LuCuO2 (R-3m) by BLYP => frequency of the lowest Γ-point optical mode (negative values denote imaginary frequencies) 101.9 cm^-1
CsLiHgSe2 (I-4m2) by HSE06 => heat of formation -1.02 eV/atom
ordered Sr0.5Ca0.5ScNO (Pm) by r2SCAN (remark: doubtful) => directionally averaged hole effective mass (harmonic mean) 1.419 m0
ordered BeHg2Te2.5Se0.5 (Cm) by r2SCAN => CBM effective mass 0.08 m0
Pb5S2Se3 (R-3m) by HSE06 => bulk modulus K 53 GPa
Cs2Na3LiF6 (C2) by r2SCAN => cell volume per atom 16.3 Å^3/atom
SrNbO2 (R-3m) by PET-OMat-S (machine-learned potential) => elastic Debye temperature θD 403.2 K
Ti2TaMoC4 (P2/m) by PBEsol => bulk modulus K 309 GPa
BaPb3Se4 (Cmmm) by HSE06 => cell volume per atom 31.1 Å^3/atom
ordered Sn0.125Ge0.25Si0.625 (Pmm2), biaxially strained by -1.2% in the (100) plane by PET-OMat-S (machine-learned potential) => strain-induced change in total energy 3.418 meV/atom, mean in-plane normal stress in the tension-positive convention -1.956 GPa
W2B (I4/mcm), +4.5% uniaxial strain along [100], other dimensions held by WC => DOS within ~0.2 eV of EF 0.604 states/eV per atom
B1 zinc oxide by rVV10 => computed energy gap 0.63 eV; vs experiment: ZnO (P63mc): band gap 3.2 eV (bulk)
La2PtTe (R-3m) by HISS => single-crystal elastic constant C13 46.24 GPa, single-crystal elastic constant C33 112.1 GPa, single-crystal elastic constant C44 16.18 GPa, VRH Poisson's ratio 0.346, longitudinal wave velocity of the polycrystalline aggregate 3.379 km s⁻¹, transverse wave speed cT in a polycrystalline solid 1.639 km s⁻¹
W2NbAl (P4_2/mmc) by TM (remark: doubtful) => DOS within ~0.2 eV of EF 0.482 states/eV per atom
CdZn6O7 (R3m) by HSE06 => computed minimum direct band gap 1.642 eV
K3InP2 (Ibam) by r2SCAN+D4+SOC => cell volume per atom 31.1 Å^3/atom